ZrO2 with the monoclinic P21/c structure, Sr acceptors on 6.25% of the cation sublattice, O-site vacancies (3.12%) providing charge compensation, on a (111) polar-phase template at +2% epitaxial strain, in its own energetically favored orientation, one Zr30Sr2O62 quasirandom configuration by r2SCAN+rVV10 → (σxx + σyy)/2 with z along the plane normal, tensile positive -1.8 GPa